ωB97M-V//ωB97X-D3(BJ) predicts that the gas-phase reaction SiO(OH)⁻ → SiO⁻ + OH (remark: not checked against measurements) has a fragmentation energy at 0 K of 5.10 eV.

ωB97M-V//ωB97X-D3(BJ) gives the gas-phase dissociation SiCl2(SMe)⁻ → SiCl2⁻ + SMe (remark: not checked against measurements) a fragmentation energy at 0 K of 3.40 eV.

ωB97M-V//ωB97X-D3(BJ) predicts that the gas-phase dissociation GeH3Ph⁺ → GeH3 + Ph⁺ (remark: not checked against measurements) has a fragmentation energy at 0 K of 2.89 eV.

ωB97M-V//ωB97X-D3(BJ) predicts that the gas-phase dissociation InMe2(tBu)⁺ → InMe2⁺ + tBu (remark: not checked against measurements) has a fragmentation energy at 0 K of 0.99 eV.

ωB97M-V//ωB97X-D3(BJ) predicts that the dissociation of POBr3⁻ into POBr2 and Br⁻ in the gas phase (remark: not checked against measurements) has a fragmentation energy at 0 K of 1.78 eV.

ωB97M-V//ωB97X-D3(BJ) predicts that WCl2⁺ formation from gaseous WOCl2⁺ by neutral loss of O (remark: not checked against measurements) has a fragmentation energy at 0 K of 6.82 eV.

ωB97M-V//ωB97X-D3(BJ) gives the gas-phase dissociation AsH2Br⁻ → AsHBr⁻ + H (remark: not checked against measurements) a fragmentation energy at 0 K of 2.40 eV.

ωB97M-V//ωB97X-D3(BJ) gives the reaction SiHClI2⁺(g, rearranged) → SiHI2(g) + Cl⁺(g) (remark: not checked against measurements) a fragmentation energy at 0 K of 8.14 eV.

ωB97M-V//ωB97X-D3(BJ) gives the gas-phase dissociation AlClBr⁻ → AlCl + Br⁻ (remark: not checked against measurements) a fragmentation energy at 0 K of 1.38 eV.

ωB97M-V//ωB97X-D3(BJ) gives the gas-phase dissociation SiHEt3⁺ → SiEt3⁺ + H (remark: not checked against measurements) a fragmentation energy at 0 K of 0.98 eV.

ωB97M-V//ωB97X-D3(BJ) predicts that the gas-phase dissociation SnMe2F2⁻ → SnMeF2⁻ + CH3 (remark: not checked against measurements) has a fragmentation energy at 0 K of 0.68 eV.

ωB97M-V//ωB97X-D3(BJ) gives the gas-phase dissociation SiO2⁻ → SiO + O⁻ (remark: not checked against measurements) a fragmentation energy at 0 K of 4.78 eV.

ωB97M-V//ωB97X-D3(BJ) predicts that the gas-phase dissociation MoO(acac)2⁺ → Mo(acac)2 + O⁺ (acac: acetylacetonato) (remark: not checked against measurements; far from the other functionals) has a fragmentation energy at 0 K of 14.17 eV.

ωB97M-V//ωB97X-D3(BJ) gives the gas-phase dissociation Rh(Me-amd)2⁻ → Rh(Me-amd) + Me-amd⁻ (Me-amd: N,N'-dimethylacetamidinato) (remark: not checked against measurements; a ground state's spin is unsure) a fragmentation energy at 0 K of 2.76 eV.

ωB97M-V//ωB97X-D3(BJ) predicts that the fragmentation pathway [AsH2Cl]⁺ → AsH2 + [Cl]⁺ (gas phase) (remark: not checked against measurements) has a fragmentation energy at 0 K of 6.30 eV.

ωB97M-V//ωB97X-D3(BJ) predicts that the fragmentation pathway [TeO(OH)]⁺ → Te(OH) + [O]⁺ (gas phase) (remark: not checked against measurements) has a fragmentation energy at 0 K of 8.70 eV.

ωB97M-V//ωB97X-D3(BJ) gives I atom loss from gas-phase CFI⁻ to give CF⁻ (remark: not checked against measurements) a fragmentation energy at 0 K of 2.98 eV.

ωB97M-V//ωB97X-D3(BJ) predicts that the gas-phase dissociation Mo(NtBu)Me2⁻ → MoMe2 + NtBu⁻ (remark: not checked against measurements; a ground state's spin is unsure) has a fragmentation energy at 0 K of 4.95 eV.

ωB97M-V//ωB97X-D3(BJ) gives the gas-phase dissociation GeH3(vinyl)⁺ → GeH2(vinyl) + H⁺ (remark: not checked against measurements) a fragmentation energy at 0 K of 7.40 eV.

ωB97M-V//ωB97X-D3(BJ) gives the gas-phase dissociation nBuOH⁺ (rearranged) → CH2CH2OH + C2H5⁺ (parent molecule: 1-butanol) (remark: not checked against measurements) a fragmentation energy at 0 K of 2.32 eV.

ωB97M-V//ωB97X-D3(BJ) predicts that I atom loss from gas-phase HfI4⁻ to give HfI3⁻ (remark: not checked against measurements; a ground state's spin is unsure; spin-contaminated) has a fragmentation energy at 0 K of 3.80 eV.

ωB97M-V//ωB97X-D3(BJ) predicts that the gas-phase dissociation CrO2H2⁻ → Cr(O)H2⁻ + O (remark: not checked against measurements; unsure, as CCSD(T) disagrees; the double hybrid and the other functionals disagree) has a fragmentation energy at 0 K of 5.70 eV.

ωB97M-V//ωB97X-D3(BJ) predicts that the gas-phase dissociation RhCp(NMe3)⁻ → Rh(NMe3) + Cp⁻ (remark: not checked against measurements; a ground state's spin is unsure; the ion is at best metastable; a dipole-bound anion wouldn't show in this basis) has a fragmentation energy at 0 K of 1.50 eV.

ωB97M-V//ωB97X-D3(BJ) predicts that the gas-phase dissociation RuCl3(OH)⁺ → RuCl3⁺ + OH (remark: not checked against measurements) has a fragmentation energy at 0 K of 2.66 eV.